{"compound": "B20 CoSi", "space_group": "P213", "system": "(001) surface, 13.2 Å film", "method": "r2SCAN meta-GGA", "surface energy [J/m²]": 2.11}
{"compound": "NiCo2Si6", "space_group": "P-3m1", "system": "(11-20) surface, 5.6 Å film", "method": "r2SCAN meta-GGA", "surface energy [J/m²]": 1.86}
{"compound": "Ir2BaP2(101)", "space_group": "I4/mmm, tetragonal", "system": "slab thickness = 7.5 Å", "method": "DFT (PBEsol)", "surface energy [J/m²]": 1.00}
{"compound": "Sr2SnBiP2", "space_group": "P4mm", "system": "(110) surface, 9.4 Å film", "method": "MACE-MPA-0 (machine-learned potential)", "surface energy [J/m²]": 0.37}